Computed values

| crystal | symmetry | system | method | pair binding energy for (In_Hf-Sr_Hf)′′′ from In_Hf′ + Sr_Hf′′ (> 0 is attractive) [eV] |
|---|---|---|---|---|
| monoclinic hafnium oxide | P2₁/c, #14 | Sr_Hf-In_Hf pair | hybrid DFT (HSE06) | -0.31 |